RPA@r2SCAN gives orthorhombic Nb4CN3 (space group Fmm2) a formation energy referenced to the P-6m2 phases of NbN and NbC of -18.32 meV atom⁻¹.